DFT results

crystal  symmetry  case  theory  result
Ra2ScBiO6  Fm-3m  -  PET-MAD-S 1.6 (machine-learned potential)  GH 81.58 GPa; aggregate Young's modulus Y (VRH) 200.2 GPa; Voigt-Reuss-Hill Poisson ratio ν_VRH 0.227; polycrystalline longitudinal sound velocity 5.162 km/s; vt (polycrystal) 3.069 km/s; elastic Debye temperature θD 406.9 K
HgGa2S2Se2  C2  pressure: 2 GPa  DFT-r2SCAN  lattice parameter a 7.843 angstrom; b lattice parameter 10.40 angstrom; unit-cell edge length c 5.565 angstrom; mass density 5.691 g/cm3; mean NN distance 2.352 angstrom; maximum first-shell bond length around gallium 2.400 angstrom